C on O's site next to Nb on Hf's site in monoclinic HfO2 (P21/c) (charge +2, spin 1/2, on the O site with 3 Hf at a mean 2.08 Å, about C1 symmetry, nucleus: O with 1 C at 1.40 Å, 1 Nb at 2.19 Å and 2 Hf at 2.23 to 2.24 Å, 1.4 Å from the atom with the most spin) was studied in PBEsol on HSE06 geometries, where its isotropic ¹⁷O hyperfine constant A_iso equals -4.92 MHz, its axial component of the ¹⁷O hyperfine tensor, (A∥ − A_iso)/2 equals -12.6 MHz, its CQ(¹⁷O) equals -6.12 MHz and its integrated spin magnetization in the atom's Voronoi volume equals 0.080 electrons.